First-principles data

perovskite BaTiO3 with 1 Nb for Ti and 1 N for O in 8 formula units, lowest arrangement found, stress-free, space group Cm, pseudocubic axes a ≤ b ≤ c
functional: r2SCAN+rVV10
remark: not checked against measurements; includes local shifts around the defects
average a-axis polar displacement of titanium atoms: 0.086 Å
avg. Ti polar shift ∥ b: 0.086 Å
mean Ti polar displacement ⟨uc⟩: 0.152 Å

8-formula-unit CaTiO3 perovskite supercell with 4 Na substituted for Ca and 4 Ta for Ti, SG P1, 1 SQS cell, unstressed, pc axes a ≤ b ≤ c
functional: r2SCAN+rVV10
remark: not checked against measurements; the perovskite cell's tilts and polarity may come from its cation order; includes local shifts around the defects
average a-axis polar displacement of titanium atoms: 0.003 Å
avg. Ti polar shift ∥ b: 0.023 Å
mean Ti polar displacement ⟨uc⟩: 0.085 Å

anatase TiO2 with 1 Ga for Ti and 1 Sb for Ti in 16 formula units, lowest arrangement found, stress-free, space group Pm, the ideal anatase cell's axes a ≤ b
functional: r2SCAN+rVV10
remark: not checked against measurements; includes local shifts around the defects
average a-axis polar displacement of titanium atoms: 0.000 Å
avg. Ti polar shift ∥ b: 0.005 Å
mean Ti polar displacement ⟨uc⟩: 0.008 Å
ionic dipole moment per unit volume from formal charges: 0.9 μC/cm²